Computed values

α-As$_2$Se$_3$, Hf substituting for As, Wyckoff position 4e, coordinated by 3 Se at 2.42 Å on average / r2SCAN+rVV10 (remark: the spin is unsure) / μ_Hf in the PAW sphere at defect charge state q = -2 0.00 Bohr magnetons